Crystal; Space group; System; Method; Remark; Substitution energy [eV]
ordered NbSnS3.5Se0.5; P3m1, #156; Bi-on-Nb substitution (BiNb) (next to 3 S and 3 Se), 1 in 6; DFT (r2SCAN); doubtful: it includes the strain energy of another functional's geometry; 2.98
ordered Cd0.6Hg0.4Te; Cm, #8; Cl-on-Te substitution (ClTe) (next to 4 Cd), 1 in 15; hybrid DFT (HSE06); doubtful: it includes the strain energy of another functional's geometry; 0.45
TiTaCo3Cu; R3m; Sc substituting for Ti, 1 in 4; hybrid DFT (HSE06); -; 0.14
Ga3AlN2P2; Amm2; Pb substituting for Al, 1 in 4; DFT (PBEsol); -; 3.23
diamond cubic Si; Fd-3m; Cd substituting for Si, 1 in 54; MACE-MPA-0 (machine-learned potential); -; 1.53
WC-type MoC; -; Bi-on-Mo substitution (BiMo), 1 in 18; vdW-DF3-opt1; doubtful: it includes the strain energy of another functional's geometry; 7.44
ZnCu2Au; Pmmm, #47; Ag-on-Cu substitution (AgCu), 1 in 16; hybrid DFT (HSE06); doubtful: it includes the strain energy of another functional's geometry; 0.23
ordered In0.2Ga0.8P0.8As0.2; Cm, #8; Sn-on-Ga substitution (SnGa) (site 3 of 4), 1 in 12; DFT-LDA; doubtful: it includes the strain energy of another functional's geometry; 1.59
Pt5AgSi; P4/mmm; As substituting for Si, 1 in 4; DFT (r2SCAN); -; 1.46
ordered TiS0.5Te1.5; Pm, #6; Bi-on-Te substitution (BiTe) (site 2 of 3), 1 in 12; r2SCAN+D3(BJ); -; 1.43
cubic ZrBaO3; Pm-3m, #221; Ti-on-Zr substitution (TiZr), 1 in 8; optB88-vdW; doubtful: it includes the strain energy of another functional's geometry; 1.04
NbNi9Si2; P4/mmm; Sb substituting for Si, 1 in 8; optB86b-vdW; doubtful: it includes the strain energy of another functional's geometry; 1.51
Sc5Si6; P2/m; Zr substituting for Sc (site 2 of 3), 1 in 20; DFT (r2SCAN); -; -0.17
Ru6GeSi5; Pmmm; Ag substituting for Ru (14-fold site), 1 in 12; PET-OMat-S (machine-learned potential); -; 3.21
Ti; C2/m; Hf substituting for Ti (site 1 of 2), 1 in 36; PET-MAD-S 1.6 (machine-learned potential); -; 0.19
chalcopyrite GaCuSe2; -; As-on-Ga substitution (AsGa), 1 in 8; DFT (PBEsol); -; 2.13
Co2CaSiP; I4mm, #107; Rh-on-Co substitution (RhCo), 1 in 10; DFT-LDA; doubtful: it includes the strain energy of another functional's geometry; -0.27
SrCa3Mg; Pm-3m; In substituting for Mg, 1 in 6; r2SCAN+rVV10; -; -1.28
Zn2Si3O8; C2/m, #12; N-on-O substitution (NO) (site 1 of 4), 1 in 24; SevenNet-0 (machine-learned potential); -; 4.29
Ta4Zr3C7; C2/m, #12; Ti-on-Zr substitution (TiZr) (site 1 of 2), 1 in 9; DFT (r2SCAN); -; 0.29
TiMnAgS4; Imma, #74; Cu-on-Ag substitution (CuAg), 1 in 4; DFT (PBEsol); -; -0.56
GaPt6Cr; P4/mmm, #123; Mn-on-Ga substitution (MnGa), 1 in 4; DFT (r2SCAN); -; -0.25
Au3Ni2Ti3; P-62m, #189; Ta-on-Ti substitution (TaTi), 1 in 9; DFT (PBEsol); -; 0.85
Y3AlO; Pm-3m; Ta substituting for Y, 1 in 24; DFT (PBEsol); doubtful; 2.27
MgZn5S3Se3; Cm; Al substituting for Zn (site 4 of 5), 1 in 15; DFT (PBEsol); doubtful; 1.02
CoLaC; P42/mmc, #131; Sr-on-La substitution (SrLa), 1 in 8; DFT (PBEsol); -; 1.29
Y3CuAl3; P-1; Si substituting for Al (next to 2 Al), 1 in 12; PET-OMAD-S (machine-learned potential); -; -1.22
AlIn5N3As3; Cm, #8; Si-on-As substitution (SiAs) (site 2 of 3), 1 in 9; mBEEF; doubtful: it includes the strain energy of another functional's geometry; 1.69
rutile RuO2; -; Pd-on-Ru substitution (PdRu), 1 in 8; DFT (PBEsol); -; 1.55
AlMn; P4/mmm, #123; In-on-Al substitution (InAl), 1 in 16; hybrid DFT (HSE06); doubtful: it includes the strain energy of another functional's geometry; 0.66
WC-type MoP; -; Ru-on-Mo substitution (RuMo), 1 in 27; PET-MAD-S 1.6 (machine-learned potential); -; 0.86
Pt2RuTa; P4/mmm, #123; W-on-Ta substitution (WTa), 1 in 8; r2SCAN+rVV10+SOC; -; 1.99